DFT results

r2SCAN+rVV10 gives Ba2Sr3Sb3 (barium strontium antimonide) (space group #193) a number of electrons in occupied 5p states per Ba atom of 6.0, a mean energy of the filled barium 5p states measured from the Fermi level of -14.47 eV, a number of electrons in occupied 5s states per Sb atom of 1.8, a mean energy of the filled antimony 5s states measured from the Fermi level of -9.03 eV, a number of electrons in occupied 5p states per Sb atom of 4.9 and a mean energy of the filled antimony 5p states measured from the Fermi level of -2.22 eV.
r2SCAN+U+rVV10 gives Cs2NiCl6 (cesium nickel chloride) (space group #225) a number of electrons in occupied 5p states per Cs atom of 6.0, a DOS-weighted average of E − E_VBM over occupied Cs 5p states of -5.68 eV, a number of electrons in occupied 3d states per Ni atom of 8.3, a DOS-weighted average of E − E_VBM over occupied Ni 3d states of -3.53 eV, a number of electrons in occupied 3p states per Cl atom of 5.5 and a DOS-weighted average of E − E_VBM over occupied Cl 3p states of -1.47 eV.
r2SCAN+rVV10 predicts that Rb2AgCaCl5 (rubidium silver calcium chloride) (space group #36) has a number of electrons in occupied 4p states per Rb atom of 6.0, a DOS-weighted average of E − E_VBM over occupied Rb 4p states of -9.45 eV, a number of electrons in occupied 4d states per Ag atom of 9.9, a DOS-weighted average of E − E_VBM over occupied Ag 4d states of -1.74 eV, a number of electrons in occupied 3p states per Cl atom of 5.7 and a DOS-weighted average of E − E_VBM over occupied Cl 3p states of -2.37 eV.
r2SCAN+U+rVV10 predicts that RbBaCrCl6 (rubidium barium chromium chloride) (space group #163) has a number of electrons in occupied 4p states per Rb atom of 6.0, a DOS-weighted average of E − E_VBM over occupied Rb 4p states of -8.55 eV, a number of electrons in occupied 5p states per Ba atom of 6.0, a DOS-weighted average of E − E_VBM over occupied Ba 5p states of -10.77 eV, a number of electrons in occupied 3d states per Cr atom of 4.4 and a DOS-weighted average of E − E_VBM over occupied Cr 3d states of -1.76 eV.